## SnCu2TeS2 (space group #9)
GGA-PBEsol results
enthalpy of mixing ΔH_mix from the Cc end members Cu2SnS3 and Cu2SnTe3: 16.91 meV per atom